crystal & symmetry & theory & cell volume per atom [Å³ per atom] \\
\hline
zircon-type PbThV$_{2}$O$_{8}$ & I-4m2, tetragonal & r²SCAN & 15.0 \\
K2FePuO6 & Fm-3m & r²SCAN+U & 13.1 \\